First-principles data

GdVO4 in P2/c (on the lattice of GdTaO4) was studied in r²SCAN, where its lowest optical phonon at the zone centre (negative if imaginary) equals -97.88 cm⁻¹.
BiLaRb2Te3S in Pm was studied in GGA-PBEsol, where its longitudinal speed of sound in a polycrystal equals 3.011 km/s, its transverse speed of sound in a polycrystal equals 1.687 km/s and its elastic Debye temperature equals 168.8 K.
NbS in P-6m2 (+2% biaxial strain in the (10-10) plane) was studied in HSE06, where its density of states within about 0.2 eV of the Fermi level equals 0.525 states/eV per atom, its mean Fermi velocity equals 6.810 10⁵ m/s, its energy relative to the unstrained cell equals 12.78 meV/atom and its mean in-plane stress, positive in tension equals 6.773 GPa.
Within MACE-MPA-0 (machine-learned potential), In2Zr4BN in P-3m1 is found to have a bulk modulus of 114 GPa.
BiAuBa2 in Fm-3m was studied in HSE06, where its calculated smallest direct gap equals 1.185 eV.
AlGaBa2 in R3m was studied in r²SCAN+D3(BJ), where its volume equals 40 Å³ per atom.
Cd3ZnLa2 in P-6m2 was studied in r²SCAN, where its calculated band gap equals 0.0 eV.
Within r²SCAN, ScAg5 in P4/mmm is found to have a density of states within about 0.2 eV of the Fermi level of 0.404 states/eV per atom, a Drude plasma energy (mean over directions) of 5.610 eV, a Drude plasma energy (in the basal plane) of 5.320 eV, a Drude plasma energy (along c) of 6.150 eV, a resistivity times mean free path, ρλ (mean over directions) of 11.73 10⁻¹⁶ Ω m² and a resistivity times mean free path, ρλ (in the basal plane) of 13.13 10⁻¹⁶ Ω m².
Within LDA, Al3CoRh2 in P4/mmm is found to have a magnetic moment of 0.0 μB per atom.
PtMoTiHf in P4mm was studied in LDA, where its density of states within about 0.2 eV of the Fermi level equals 0.711 states/eV per atom and its mean Fermi velocity equals 3.526 10⁵ m/s.
Within BEEF-vdW, InAg5Sb in P4/mmm is found to have a volume of 22 Å³ per atom.
AuAgRu4Y6 in I4/mmm was studied in GGA-PBEsol, where its density of states within about 0.4 eV of the Fermi level equals 0.517 states/eV per atom, its highest zone-centre vibration of the computed cell equals 214.3 cm⁻¹ and its energy of mixing from Y3Ru2Au and Y3Ru2Ag in the P4/mmm structure equals -0.462 meV/atom.